{"formula": "Ag2Te2Se", "sg": "C2/m, monoclinic", "case": "(100) face, slab thickness = 3.5 Å", "xc": "HSE06", "remark": "doubtful: it includes the strain energy of another functional's geometry", "surface energy [J/m²]": 0.2}